* pyrrole adsorbed on bare Si(100), with buckled dimers (p(2×2)), molecular adsorption, coverage 0.85 nm⁻²: r2SCAN+rVV10 (remark: this method missed its lab check) adsorption energy (negative if bound) -1.89 eV
* SF4 adsorbed on hydroxylated anatase TiO2(001) with 4.7 × 10¹⁴ terminal OH per cm², molecular adsorption, coverage 0.78 nm⁻²: r2SCAN+rVV10 (remark: not checked against measurements; the real surface's reconstruction is left out; at best metastable, as a reacted form is lower in r2SCAN+rVV10) adsorption energy (negative if bound) -0.56 eV
* Si2Cl6 adsorbed on a free monolayer of MoS2, with one top S in 16 missing, coverage 0.72 per nm², intact: rev-vdW-DF2//r2SCAN+rVV10 (remark: not checked against measurements) adsorption energy (negative if bound) -0.52 eV
* cyclo[CH2CH2CH2CH2CH2CH2CHCH] surface species on iridium (111): rev-vdW-DF2 (remark: this method missed its lab check) adsorption energy (negative if bound) -1.67 eV, formation energy (against CH4(g) and H2(g)) 5.19 eV
* SiH2 on an a-HfO2 surface with an OH density of 6.7 nm⁻², molecular adsorption, coverage 0.84 nm⁻²: rev-vdW-DF2//r2SCAN+rVV10 (remark: not checked against measurements; one small patch, and a learned potential made the glass; at best metastable, as a reacted form is lower in r2SCAN+rVV10; a bond of the surface opens) adsorption energy (negative if bound) -0.79 eV
* SiH2Cl2 adsorbed on hydroxylated α-Al2O3(0001), with 15.3 bridging OH per nm², coverage 0.73 per nm², intact: RPA@PBEsol//r2SCAN+rVV10 (remark: not checked against measurements; a bond of the surface opens) adsorption energy (negative if bound) -0.19 eV
* adsorbed MoF6 on Mo(110) with preadsorbed H at 10.7 atoms/nm², cell cross-section 1.12 nm^2: r2SCAN+rVV10//rev-vdW-DF2 (remark: the same calculation in rev-vdW-DF2 missed its lab check on clean surfaces; a bond is so stretched that an adsorbate may be little more than its pieces; an adsorbed state may be short-lived; a ligand has nearly left the adsorbed molecule) adsorption energy (negative if bound) -2.74 eV
* Si(nPr)Cl3 adsorbed on α-cristobalite SiO2(101) with 2.4 OSiMe3 and 2.4 OH per nm², molecular adsorption, coverage 0.61 nm⁻²: rev-vdW-DF2//r2SCAN+rVV10 (remark: not checked against measurements; one of several forms of this termination) adsorption energy (negative if bound) -0.51 eV